Simulation summary

With r2SCAN+rVV10, we obtain for the (102) surface plane of GaKTe2 (space group No. 122) a surface energy of 0.4 J/m².
Calculations on As2KTc3 (space group No. 12) with r²SCAN yield an E_surf for the lowest-energy termination of the most easily formed face of 0.28 J/m² and a WF of the most easily formed facet in its most stable termination of 1.61 eV.
With an optimally tuned hybrid (PBE-based, with a spin-orbit correction), we obtain for germanium(IV) sulfide (GeS2) (space group No. 122) an offset of the lowest direct gap above the band gap, calculated with the optimally tuned hybrid of 0.13 eV.
Calculations on a Ca substitutional on Er (Ca_Er) in ErTe2Tl (space group No. 166) with the study of a defect (r2SCAN+rVV10, against HSE06's band edges) yield an impurity formation energy for a Fermi level at the center of the band gap of -0.78 eV.
Calculations on the (114) surface plane of Co2Y2Zr (space group No. 71) with r²SCAN yield a surface energy of 1.3 J/m².
Calculations on Ge5Te6 (space group No. 166) with r²SCAN yield a formation energy of the most stable exchange antisite pair of 0.74 eV.
With r²SCAN, we obtain for InScSe2 (space group No. 166) a mass density of 5.17 g/cm3, an energy relative to the most stable decomposition products of 39 meV/atom and a cohesive energy (E_coh) of 4.23 eV atom⁻¹.
With r²SCAN, we obtain for Ge11PdTa18 (space group No. 5) a mass density of 13.96 g/cm3, an energy relative to the most stable decomposition products of 83 meV/atom, a cohesive energy (E_coh) of 6.67 eV atom⁻¹ and a N(EF) of 0.44 per eV per atom.
With the study of doping limits (r2SCAN+rVV10, against HSE06's band edges), we obtain for Ge3Se2Te (space group No. 156) an n-type pinning energy below the CBM of 0.59 eV, a p-type Fermi-level pinning energy above the valence-band maximum of -0.50 eV and a min(n-type doping limit below CBM, p-type doping limit above VBM) of -0.50 eV.
Calculations on the (001) surface plane of As32Be16ReSn15 (space group No. 81) with r²SCAN yield a surface energy of 0.9 J/m².
Calculations on AgInS4Zn2 (space group No. 121) with DD-r2SCANH with spin-orbit coupling yield an energy by which the lowest direct gap exceeds the band gap with the DD-r2SCANH functional of 0.00 eV.
With r²SCAN, we obtain for Y31MoAg32 (space group Im-3m) a modulus of rigidity of 28 GPa and a Young modulus of 74 GPa.
With r²SCAN, we obtain for the (100) surface plane of Ga16Ge8OS7 (space group No. 82) a surface energy of 0.6 J/m².
Calculations on CuS3Sb (space group No. 62) with HSE06 yield a mass density of 3.85 g/cm3 and an energy relative to the most stable decomposition products of 79 meV/atom.
With r²SCAN, we obtain for Cd5Se4S (space group I-4m2) a magnetic moment per atom of 0.0 Bohr magnetons per atom.
With r²SCAN, we obtain for Mn2Ni2GeSi (space group Pmc21) a mass density of 7.21 g/cm3, an energy relative to the most stable decomposition products of 9 meV/atom, a cohesive energy (E_coh) of 4.47 eV atom⁻¹ and a N(EF) of 0.33 per eV per atom.
With r²SCAN, we obtain for the (11-1) surface plane of GeO16Ti7 (space group No. 7) a surface energy of 1.1 J/m².
Calculations on GdLuO3 (space group No. 62) with r²SCAN yield a ΔEf of -3.7 eV atom⁻¹.
With r²SCAN, we obtain for rhombohedral molybdenum diboride a mass density of 7.14 g/cm3, an energy relative to the most stable decomposition products of -51 meV/atom, a cohesive energy (E_coh) of 6.45 eV atom⁻¹ and a N(EF) of 0.30 per eV per atom. In experiments on it, the density is 7.12 g/cm³ (rhomb). In experiments on MoB2 (phase not stated), the cohesive energy is 446.1 kcal/mol (derived from the formation enthalpy).
With r2SCAN+rVV10, we obtain for Ag2GeHgS3Te (space group No. 1) a modulus of rigidity of 14 GPa and a Young modulus of 38 GPa.
With r²SCAN, we obtain for the (101) surface of LiSrYS3 (space group Pnma) a VBM depth below vacuum of 5.5 eV.
Calculations on ilmenite-type MnO3V (space group No. 2) with r2SCAN+U yield a ΔEf of -2.3 eV atom⁻¹.
Calculations on a neutral Ga vacancy (V_Ga) in Ga16Ir7Ti6 (space group No. 225) (Ga-rich) with r²SCAN yield an E_f of 0.9 eV.
Calculations on the (112) surface plane of CaHg5Pd (space group No. 123) with r²SCAN yield a molecular H2S adsorption energy (DFT, r2SCAN) of -0.51 eV.